Calculated properties

1. Cd₂AsI in R3m: DFT-LDA K0 32 GPa